Crystal; Theory; Remark; Result
CsPbCl₃ (100) grown on SrTiN₂ (001); r2SCAN+rVV10; -; "ideal work of separation 0.872 J/m^2; d_min (film–substrate) 2.59 Å; interface dipole Δ 1.95 eV"
fcc Co (100) grown on W₂B (001); r2SCAN+rVV10; -; "ideal work of separation 6.00 J/m^2; d_min (film–substrate) 2.15 Å; contact potential difference V_CPD -0.645 eV"
ErAs (100) grown on CuAl₂ (110); r2SCAN+rVV10; -; "ideal work of separation 1.50 J/m^2; d_min (film–substrate) 2.42 Å; contact potential difference V_CPD -0.350 eV"
Fe (110) on SrO-ended SrTiO₃ (001) (cubic perovskite structure); r2SCAN+rVV10; this method failed a lab check: a work of adhesion's change between two substrates; "ideal work of separation 1.13 J/m^2; work of adhesion (lesser of the work of separation and twice the metal surface energy) 1.13 J/m^2; contact angle 127 degrees"
Cu₂HgSiTe₄ (110) grown on BaSnO₃ (110), coincidence cell 3; r2SCAN+rVV10; -; "ideal work of separation 0.832 J/m^2; d_min (film–substrate) 1.88 Å; interface dipole Δ 0.0157 eV"
MnAl (201) grown on Li₃N (10-10); r2SCAN+rVV10; this method failed a lab check: work of separation; ideal work of separation 1.47 J/m^2
P63/mmc Ti(10-10) on I4/mmm Ba4As2O(101), fit 4; r2SCAN+rVV10; this method failed a lab check: work of separation; ideal work of separation 1.73 J/m^2
P-3m1 Co2AlSi2(0001) on P63/m Si3N4(0001); r2SCAN+rVV10; this method failed a lab check: work of separation; ideal work of separation 3.33 J/m^2